Simulation summary

According to r2SCAN+rVV10 with HSE06 band edges, the cubic RbCl (110)/rhombohedral CaPtF<sub>6</sub> (01-12) interface has a valence offset (film less substrate) of 1.17 eV and a conduction offset (film less substrate) of 2.81 eV.
At the r2SCAN+rVV10 with HSE06 band edges level, the cubic GaP (100)/tetragonal LaCuOSe (101) interface shows a valence offset (film less substrate) of 0.503 eV and a conduction offset (film less substrate) of 0.0911 eV.
At the r2SCAN+rVV10 with HSE06 band edges level, the cubic KMgF<sub>3</sub> (100)/cubic Si (100) interface, coincidence cell 2 shows a valence offset (film less substrate) of -4.83 eV and a conduction offset (film less substrate) of 3.86 eV.
At the r2SCAN+rVV10 with HSE06 band edges level, the trigonal MgAl<sub>2</sub>C<sub>2</sub> (0001)/hexagonal MoSe<sub>2</sub> (0001) interface, coincidence cell 2 shows a valence offset (film less substrate) of 0.921 eV and a conduction offset (film less substrate) of 2.05 eV.
At the r2SCAN+rVV10 with HSE06 band edges level, P212121 ZnO2H2(010) on P-3m1 HfS2(0001) shows a valence offset (film less substrate) of -0.592 eV and a conduction offset (film less substrate) of 2.48 eV.
At the r2SCAN+rVV10 with HSE06 band edges level, the rhombohedral TlBiS<sub>2</sub> (0001)/tetragonal CuInSe<sub>2</sub> (101) interface shows a valence offset (film less substrate) of 0.965 eV and a conduction offset (film less substrate) of 0.620 eV.
According to r2SCAN+rVV10 with HSE06 band edges, the tetragonal YPO<sub>4</sub> (100)/trigonal La<sub>2</sub>O<sub>3</sub> (01-11) interface has a valence offset (film less substrate) of -1.73 eV and a conduction offset (film less substrate) of 0.869 eV.
At the r2SCAN+rVV10 with HSE06 band edges level, P-31m CdAs2O6(10-11) on Fm-3m Rb2O(110), fit 2 shows a valence offset (film less substrate) of -3.51 eV and a conduction offset (film less substrate) of -2.04 eV.
According to r2SCAN+rVV10 with HSE06 band edges, the hexagonal BN (0001)/rhombohedral GaF<sub>3</sub> (0001) interface has a valence offset (film less substrate) of 7.15 eV and a conduction offset (film less substrate) of 4.91 eV.
At the r2SCAN+rVV10 with HSE06 band edges level, the perovskite NdScO<sub>3</sub> (001)/orthorhombic BaTiO<sub>3</sub> (010) interface (remark: 4f levels left out) shows a valence offset (film less substrate) of 0.305 eV and a conduction offset (film less substrate) of 2.91 eV.
At the r2SCAN+rVV10 with HSE06 band edges level, the rhombohedral Sb<sub>2</sub>TeSe<sub>2</sub> (0001)/cubic BaSnO<sub>3</sub> (100) interface shows a valence offset (film less substrate) of 1.38 eV and a conduction offset (film less substrate) of -0.698 eV.
At the r2SCAN+rVV10 with HSE06 band edges level, R-3 Ba2BiSbO6(11-20) on P41212 SiO2(100) shows a valence offset (film less substrate) of 2.84 eV and a conduction offset (film less substrate) of -2.02 eV.
According to r2SCAN+rVV10 with HSE06 band edges, P213 RuSi(100) on F-43m BeS(100), fit 2 has a valence offset (film less substrate) of 2.24 eV and a conduction offset (film less substrate) of -1.14 eV.
According to r2SCAN+rVV10 with HSE06 band edges, the cubic RuS<sub>2</sub> (100)/rock-salt LiF (100) interface has a valence offset (film less substrate) of 3.35 eV and a conduction offset (film less substrate) of -6.75 eV.
At the r2SCAN+rVV10 with HSE06 band edges level, the rhombohedral TlErS<sub>2</sub> (0001)/cubic Ge (100) interface (remark: 4f levels left out) shows a valence offset (film less substrate) of -0.435 eV and a conduction offset (film less substrate) of 0.706 eV.
According to r2SCAN+rVV10 with HSE06 band edges, the eulytite-type Bi<sub>4</sub>Ge<sub>3</sub>O<sub>12</sub> (110)/rock-salt MgO (100) interface has a valence offset (film less substrate) of 0.0762 eV and a conduction offset (film less substrate) of -2.03 eV.
At the r2SCAN+rVV10 with HSE06 band edges level, Immm LiC(112) on Fm-3m MgO(100) shows a valence offset (film less substrate) of -0.124 eV and a conduction offset (film less substrate) of -2.17 eV.
At the r2SCAN+rVV10 with HSE06 band edges level, R-3m NiBr2(0001) on Fd-3m Si(110) shows a valence offset (film less substrate) of -1.66 eV and a conduction offset (film less substrate) of 0.510 eV.
At the r2SCAN+rVV10 with HSE06 band edges level, the rhombohedral MgAl<sub>2</sub>Se<sub>4</sub> (0001)/rhombohedral RbHoS<sub>2</sub> (0001) interface (remark: 4f levels left out) shows a valence offset (film less substrate) of -1.56 eV and a conduction offset (film less substrate) of -2.76 eV.
According to r2SCAN+rVV10 with HSE06 band edges, the monoclinic As<sub>2</sub>Te<sub>3</sub> (201)/stannite Cu<sub>2</sub>CdSnTe<sub>4</sub> (001) interface has a valence offset (film less substrate) of -0.390 eV and a conduction offset (film less substrate) of -0.237 eV.
According to r2SCAN+rVV10 with HSE06 band edges, the cubic NaBr (100)/zinc-blende ZnTe (110) interface has a valence offset (film less substrate) of -2.26 eV and a conduction offset (film less substrate) of 1.05 eV.
According to r2SCAN+rVV10 with HSE06 band edges, the tetragonal Ga<sub>2</sub>AsP (001) [zincblende (100)]/tetragonal SnF<sub>4</sub> (001) interface, coincidence cell 2 has a valence offset (film less substrate) of 5.42 eV and a conduction offset (film less substrate) of 1.64 eV.
According to r2SCAN+rVV10 with HSE06 band edges, the monoclinic LaTaO<sub>4</sub> (100)/cubic SrTiO<sub>3</sub> (110) interface has a valence offset (film less substrate) of -0.0491 eV and a conduction offset (film less substrate) of 1.61 eV.
According to r2SCAN+rVV10 with HSE06 band edges, the cubic ZnSe (110)/orthorhombic Ag<sub>2</sub>GeO<sub>3</sub> (001) interface has a valence offset (film less substrate) of -0.109 eV and a conduction offset (film less substrate) of 0.994 eV.
At the r2SCAN+rVV10 with HSE06 band edges level, I4/mcm Ba3TiS5(001) on R-3m CuGaO2(01-12) shows a valence offset (film less substrate) of 0.483 eV and a conduction offset (film less substrate) of 0.246 eV.
At the r2SCAN+rVV10 with HSE06 band edges level, the rhombohedral LiNbO<sub>3</sub> (11-20)/tetragonal MgAs<sub>4</sub> (103) interface shows a valence offset (film less substrate) of -3.80 eV and a conduction offset (film less substrate) of -0.164 eV.
According to r2SCAN+rVV10 with HSE06 band edges, the tetragonal K<sub>2</sub>MgH<sub>4</sub> (001)/cubic Ge (100) interface, coincidence cell 2 has a valence offset (film less substrate) of -0.754 eV and a conduction offset (film less substrate) of 3.18 eV.
At the r2SCAN+rVV10 with HSE06 band edges level, the β-KBiS<sub>2</sub> (10-14)/cubic SrS (100) interface shows a valence offset (film less substrate) of 0.363 eV and a conduction offset (film less substrate) of -1.36 eV.
At the r2SCAN+rVV10 with HSE06 band edges level, the rhombohedral KLaO<sub>2</sub> (10-14)/cubic Si (110) interface, coincidence cell 2 shows a valence offset (film less substrate) of -1.68 eV and a conduction offset (film less substrate) of 2.33 eV.
According to r2SCAN+rVV10 with HSE06 band edges, the cubic GaAs (111)B/trigonal CaZn<sub>2</sub>P<sub>2</sub> (0001) interface has a valence offset (film less substrate) of -0.218 eV and a conduction offset (film less substrate) of -0.409 eV.
According to r2SCAN+rVV10 with HSE06 band edges, the half-Heusler YNiSb (100)/SiC (100) [F-43m] interface, coincidence cell 2 has a valence offset (film less substrate) of 1.76 eV and a conduction offset (film less substrate) of -0.0645 eV.
At the r2SCAN+rVV10 with HSE06 band edges level, the tetragonal Ba<sub>2</sub>PbO<sub>4</sub> (112)/tetragonal ZrO<sub>2</sub> (101) interface shows a valence offset (film less substrate) of 0.301 eV and a conduction offset (film less substrate) of -2.98 eV.